Computed values

crystal; symmetry; case; method; remark; result; experiment
Sr2GeO4; #164; -; r²SCAN; -; average volume per atom 17.2 Å³ per atom; -
LaNi4Si; #65; -; r²SCAN; -; magnetization M 0.00 μB per atom; -
BaSnS2; P21/c; -; HSE06; -; "elastic modulus E at the HSE06 level 36 GPa; shear modulus 13.9 GPa; B (HSE06) 27 GPa; ν_poly 0.283"; -
Sr2HfRuO6; #14; -; r²SCAN; -; average volume per atom 12.9 Å³ per atom; -
(10-10) Sc6FeAs2 surface; #189; NM calculation; PBEsol; -; surface energy 1.15 J/m²; -
Mn2Ga5; #127; -; PBEsol+DMFT at 600 K with a fixed double counting; -; "share of the density of states projected onto magnetic ions at the poorer gap edge in dynamical mean-field theory (0 if there is no gap or a wide band sets it) 0.00 %; DMFT lasting moment m averaged over the Mn sites 2.22 μB"; -
Pd2S3; #59; -; HSE06, on rev-vdW-DF2's cells; -; change in the HSE06 energy gap upon 1% in-plane stretching 62 meV; -
fcc Ge; -; NM calculation; r²SCAN; -; ΔHf 0.58 eV/atom; -
(110) Ca2Sb surface; #139; -; r2SCAN+rVV10; -; surface energy 0.71 J/m²; -
(001) ordered Mg0.5Hg0.5SnP2 surface; #82; -; r2SCAN+rVV10; may be polar; surface energy 0.87 J/m²; -
double perovskite Sr2ScTaO6; #14; -; r²SCAN; -; average volume per atom 13.1 Å³ per atom; -
(201) As2Se2S surface; #12; -; r2SCAN+rVV10; -; surface energy 0.21 J/m²; -
Ca3La(CN2)2F5; #8; -; HSE06; -; "computed smallest direct gap 5.63 eV; calculated density 3.66 g/cc; decomposition energy ΔEd (compound minus competing phases) 41 meV atom⁻¹"; -
Mn2Ge; #194; -; r²SCAN; -; magnetization M 0.00 μB per atom; -
rhombohedral Sb2Te3; -; -; rev-vdW-DF2; -; "calculated density 6.35 g/cc; decomposition energy ΔEd (compound minus competing phases) -31 meV atom⁻¹; density of states at the Fermi level 0.00 per eV per atom"; density = 6.5 g/cm³ (300 K)
V2RuPt; #65; -; PBEsol+DMFT at 600 K with a fixed double counting, paramagnetic; -; "charge gap of the paramagnetic DMFT solution 0.0 eV; mass renormalisation factor within DMFT 1.27; Sommerfeld coefficient γ per formula unit from DMFT 8.1 mJ/(mol K²); DMFT local moment μ_loc (instantaneous) 1.897 μB; local magnetic moment at long times in dynamical mean-field theory 0.28 μB"; -
GeP2S6; #146; -; HSE06; -; computed energy gap 1.79 eV; -
(10-11) BaCa2P2 surface; #164; -; r2SCAN+rVV10; -; ionization potential 3.39 eV; -
(114) ZrTi2Al5 surface; #139; -; r²SCAN; -; workfunction 4.35 eV; -
zinc blende CdSe; -; -; r2SCAN+rVV10; -; "shear modulus 14.4 GPa; modulus of elasticity 39.8 GPa"; "CdSe (F-43m): Young's modulus = 53 GPa (film, on GaSb (211)B substrate, nanoindentation); CdSe (P63mc): shear modulus = 15.3 GPa"
MnFe7; #139; -; PBEsol+DMFT at 600 K with a fixed double counting; -; "share of the density of states projected onto magnetic ions at the poorer gap edge in dynamical mean-field theory (0 if there is no gap or a wide band sets it) 0.00 %; DMFT lasting moment m averaged over the Mn sites 3.06 μB"; -
cassiterite (SnO2); -; -; AFQMC on cohesion (with the RPA's size correction); -; "atomisation energy per atom calculated with AFQMC 4.89 eV/atom; relative correlation contribution to the cohesive energy 45 %"; cohesive energy = 1370 kJ/mol (tetragonal, atomization energy at 0 K)
Ag8Se; #139; -; the RPA on formation and cohesion (on r2SCAN's orbitals); -; "RPA atomization energy per atom 2.70 eV/atom; energy of formation from the elements within the RPA 0.00 eV/atom"; -
(001) Ba2PbO3 surface; #2; -; r²SCAN; -; surface energy 0.26 J/m²; -
(221) L21 Rh2MnSn surface; -; -; r²SCAN; -; workfunction 4.26 eV; -
ZnBeSi2N4; #82; -; AFQMC on cohesion (against r2SCAN); -; AFQMC correction to the cohesive energy 0.02 eV/atom; -
(111) Nb3Al2 surface; #127; -; r²SCAN; -; workfunction 4.21 eV; -
In4SnSe8; #160; -; r2SCAN+rVV10; -; average volume per atom 26.9 Å³ per atom; -
BaTiOF4; Pbcm; -; GW (G0W0@HSE06); -; computed energy gap 6.64 eV; -
Ni2V2O7; P21/c; -; r2SCAN+U; the magnetic order is undecided; magnetization M 0.00 μB per atom; -
L11 NiCu; -; -; PBEsol; -; ΔHf 0.01 eV/atom; -
Sr2NdRuO6; #7; -; r²SCAN; -; "calculated density 5.99 g/cc; decomposition energy ΔEd (compound minus competing phases) 36 meV atom⁻¹"; -